PET-MAD-S 1.6 (machine-learned potential) gives SrPbTi2O6 in P4/mmm (+2.25% biaxial strain in the (001) plane, other dimensions held) a lowest optical phonon at the zone centre (negative if imaginary) of -232.0 cm⁻¹.
SevenNet-0 (machine-learned potential) predicts that orthorhombic NbO₄Ta in No. 31 has a lowest optical phonon at the zone centre (negative if imaginary) of 54.68 cm⁻¹.
MACE-MPA-0 (machine-learned potential) predicts that hexagonal AlCCrNb in No. 186 has a lowest optical phonon at the zone centre (negative if imaginary) of 83.06 cm⁻¹.
PBEsol predicts that trigonal Br₂CaH₁₂O₆ in No. 150 (+1% uniaxial strain along [0001], other dimensions held) has a lowest optical phonon at the zone centre (negative if imaginary) of 62.69 cm⁻¹, a mean electronic relative permittivity of 2.730, a long-wavelength refractive index (mean over directions) of 1.652 and a birefringence (extraordinary less ordinary index) of -0.053.
PBEsol gives rock-salt rubidium chloride (+3% biaxial strain in the (001) plane) a lowest optical phonon at the zone centre (negative if imaginary) of 86.44 cm⁻¹ and a mean electronic relative permittivity of 2.334. When unstrained RbCl (Fm-3m) is measured, the electronic permittivity is 2.19.
PET-OMat-S (machine-learned potential) predicts that ZrSiGe2 in P3m1 has a lowest optical phonon at the zone centre (negative if imaginary) of -30.50 cm⁻¹.
PET-MAD-S 1.6 (machine-learned potential) predicts that tetragonal CuI₂Na in No. 123 has a lowest optical phonon at the zone centre (negative if imaginary) of -87.52 cm⁻¹.
MACE-MPA-0 (machine-learned potential) gives monoclinic MgO₄SnZn₂ in No. 6 a lowest optical phonon at the zone centre (negative if imaginary) of 70.28 cm⁻¹.
PET-OMAD-S (machine-learned potential) gives W2MoO9 in Cmmm a lowest optical phonon at the zone centre (negative if imaginary) of -308.2 cm⁻¹.
PBE gives a nanosheet of germanium selenide (+1.5% biaxial strain in its plane) a lowest optical phonon at the zone centre (negative if imaginary) of 73.36 cm⁻¹.
SevenNet-l3i5+D3(BJ) (machine-learned potential) gives trigonal Ga₂InO₆Sc in No. 164 a lowest optical phonon at the zone centre (negative if imaginary) of 94.33 cm⁻¹.
MACE-MPA-0 (machine-learned potential) predicts that a sheet of NbSe2 (+1% uniaxial strain in its plane, at right angles to a shortest lattice vector) has a lowest optical phonon at the zone centre (negative if imaginary) of 110.8 cm⁻¹.
PBE predicts that tetragonal titanium dioxide in No. 136 (on the lattice of SnO2) has a lowest optical phonon at the zone centre (negative if imaginary) of -332.8 cm⁻¹, a mean electronic relative permittivity of 8.918 and a long-wavelength refractive index (mean over directions) of 2.986. Measurements on unstrained TiO2 (phase not stated) find a refractive index of 2.58. Measurements on unstrained TiO2 (rutile, P42/mnm) find an electronic permittivity of 7.37 (weighted mean over directions).
LDA predicts that tetragonal Br₂FNa in No. 123 has a lowest optical phonon at the zone centre (negative if imaginary) of 48.87 cm⁻¹.
PBE+D3(BJ) predicts that 3R-gallium selenide (+1% biaxial strain in the (0001) plane) has a lowest optical phonon at the zone centre (negative if imaginary) of 55.14 cm⁻¹.
PBEsol+D3(BJ) predicts that trigonal Te in P3121 (-2% biaxial strain in the (0001) plane) has a lowest optical phonon at the zone centre (negative if imaginary) of 78.28 cm⁻¹.
PBEsol gives cubic Zn₃Zr in No. 221 a lowest optical phonon at the zone centre (negative if imaginary) of 114.7 cm⁻¹.
PBE+D3(BJ) predicts that InS in P63/mmc has a lowest optical phonon at the zone centre (negative if imaginary) of 20.85 cm⁻¹.
vdW-DF-cx gives cubic In₃La in No. 221 a lowest optical phonon at the zone centre (negative if imaginary) of 67.90 cm⁻¹.
SevenNet-0 (machine-learned potential) predicts that In5PAs4 in I-4 (+2% biaxial strain in the (001) plane, other dimensions held) has a lowest optical phonon at the zone centre (negative if imaginary) of 57.70 cm⁻¹.
optB88-vdW predicts that hexagonal hafnium diboride has a lowest optical phonon at the zone centre (negative if imaginary) of 431.0 cm⁻¹.
PBEsol predicts that NiAs-type scandium monotelluride (+3% biaxial strain in the (0001) plane, other dimensions held) has a lowest optical phonon at the zone centre (negative if imaginary) of 110.8 cm⁻¹.
PBE predicts that rhombohedral GaInO₃ in No. 155 has a lowest optical phonon at the zone centre (negative if imaginary) of 123.5 cm⁻¹, a mean electronic relative permittivity of 4.949 and a long-wavelength refractive index (mean over directions) of 2.225.
PBE+D3(BJ) gives tetragonal indium bismuthide in No. 129 (+1.2% uniaxial strain along [001]) a lowest optical phonon at the zone centre (negative if imaginary) of 51.09 cm⁻¹.